Calculated properties

Within DFT (PBE), Pb2MoO5 (space group C2/m) (+2% uniaxial strain along [010], other dimensions held) (remark: doubtful) is found to have an average electron effective mass of 1.12 m0.
Within revTPSS, H2Cd2SiO5 (space group Imm2) is found to have an average electron effective mass of 0.40 m0.
Within PBEsol+D3(BJ)-ATM, zirconium titanate (space group I-4m2) (-1% (001) biaxial strain) is found to have an average electron effective mass of 0.73 m0.
Y₃InGa₃AlN₈ (space group Pm) (+3% uniaxial deformation along [001], cell otherwise fixed) was studied in DFT (PBE), where its average electron effective mass equals 0.22 m0.
Within vdW-DF-cx, a two-dimensional (2D) nanosheet of Mo₂S₃Se (both in-plane lattice constants changed by +0.5%) is found to have an average electron effective mass of 0.51 m0.
SiGe₅N₈ (space group I-4) (+1.5% (001) biaxial strain) was studied in DFT (PBEsol), where its average electron effective mass equals 0.24 m0.
In₃GaSe₃S (space group P3m1) was studied in r2SCAN+D3(BJ), where its average electron effective mass equals 0.13 m0.
Within DFT-LDA, hexagonal InGaO₃ (space group P6₃/mmc) (-1.5% (11-20) biaxial strain) is found to have an average electron effective mass of 0.21 m0.
Ga2AlPAs2 (space group P3m1) (-0.75% biaxial strain in the (11-20) plane) was studied in r2SCAN meta-GGA, where its average electron effective mass equals 0.36 m0.
YScTaNbO₈ (space group P2) was studied in mBJ, where its average electron effective mass equals 2.70 m0.
ScSi₂TaO₈ (space group I-4m2) (+0.75% (110) biaxial strain) was studied in DFT (PBEsol), where its average electron effective mass equals 1.51 m0.
Within PBEsol+D3(BJ), sinoite (disilicon dinitride oxide) (-2.4% (001) biaxial strain) is found to have an average electron effective mass of 0.45 m0.
BiScSe2Te (space group R3m) was studied in PBE+D3(BJ) (remark: doubtful), where its average electron effective mass equals 0.63 m0.
Within PBE+D3, LaAlO3 (space group Imma) (-3% biaxial strain in the (001) plane, other dimensions held) is found to have an average electron effective mass of 0.62 m0.
Ba₂CaTi₃O₉ (space group Amm2) was studied in DFT (PBE), where its average electron effective mass equals 0.82 m0.
KBiTi₂O₆ (space group Amm2) was studied in DFT-LDA (remark: doubtful), where its average electron effective mass equals 1.02 m0.